Computed values

At the PET-OMat-S (machine-learned potential) level, Cd$_2$HgZnS$_4$ (space group R3m) shows a bulk modulus of 54 GPa.

According to PET-OMAD-S (machine-learned potential), Sr$_2$HgGe (space group Fm-3m) has a bulk modulus of 36 GPa.

At the HSE06 hybrid DFT level, La2GaAl2Sn (space group Amm2) shows a density of states within about 0.4 eV of the Fermi level of 0.353 states/eV per atom.

According to r2SCAN+D3(BJ), Ca2ICl3 (space group Cm) (remark: doubtful) has a hole mass (harmonic mean over directions) of 1.101 m_e.

According to HSE06 hybrid DFT, HfSc3Ni2 (space group Fmm2) has a formation energy of -0.2 eV per atom.

At the DFT-LDA level, TaSnSe$_2$ (space group P-6m2) shows a density of states within about 0.4 eV of the Fermi level of 0.399 states/eV per atom.

According to SCAN+rVV10, CuIn$_3$P$_2$Te$_2$ (space group P-4m2) (remark: doubtful: it includes the strain energy of another functional's geometry) has a formation energy of -0.3 eV per atom.

According to HSE06 hybrid DFT, Zn$_3$CdS$_4$ (space group Amm2) has a lowest optical phonon at the zone centre (negative if imaginary) of 31.77 cm⁻¹.

According to r2SCAN meta-GGA, CsRbBr$_2$F$_2$ (space group I4mm) has a lattice constant a of 4.179 Å, a lattice constant c of 19.90 Å, a density of 3.978 g/cm³, a mean distance to the nearest neighbour of 2.574 Å and a mean distance from Cs to its 5 nearest neighbours of 2.976 Å.

At the PET-OMAD-S (machine-learned potential) level, HgZnSn$_2$Bi$_4$ (space group I-4) shows a volume of 36 Å³ per atom.

According to revTPSS, ScAl$_4$As$_5$ (space group I-4) (remark: doubtful) has an electron effective mass of 0.55 electron masses.

At the r2SCAN+D3(BJ) level, RbBaSrO$_6$Br (space group R3m) shows a lowest optical phonon at the zone centre (negative if imaginary) of 104.9 cm⁻¹, a mean electronic relative permittivity of 3.261 and a long-wavelength refractive index (mean over directions) of 1.806.

At the HSE06 hybrid DFT level, HgZn$_4$Te$_5$ (space group P3m1) shows a theoretical smallest direct gap of 1.172 eV.

At the DFT-LDA level, LaHgSi (space group P6$_3$/mmc) shows a density of states within about 0.2 eV of the Fermi level of 0.667 states/eV per atom.

According to r2SCAN meta-GGA, Pb$_2$Cl$_5$F (space group I4mm) (remark: doubtful) has a hole mass (harmonic mean over directions) of 1.288 m_e.

At the r2SCAN meta-GGA level, SrCaF$_4$ (space group I4$_1$/amd) shows a theoretical band gap of 7.7 eV.